Simulation summary

r²SCAN+rVV10 gives a single Mo adatom on the Al(111) surface (remark: functionals disagree on its spin) a distance to the nearest Al atom (at its lowest site) of 2.50 Å, a height above the clean surface's outermost atom (at its lowest site) of 1.77 Å and a magnitude of its Hirshfeld spin moment (at its lowest site) of 2.77 μB.